{"formula": "film of Ta(110) on NaF(110)", "xc": "r2SCAN+rVV10", "remark": "this method failed a lab check: a work of adhesion's change between two substrates", "work of separation (WoS) [J/m^2]": 1.04, "metal–substrate work of adhesion Wa (not exceeding 2σ_metal) [J/m^2]": 1.04, "contact angle θ [deg]": 129}
{"formula": "R-3 Y6WO12(10-11) on R-3c Al2O3(0001)", "xc": "r2SCAN+rVV10 with HSE06 band edges", "valence-band edge of Y6WO12 above that of Al2O3 [eV]": 1.57, "conduction-band edge of Y6WO12 above that of Al2O3 [eV]": -2.20}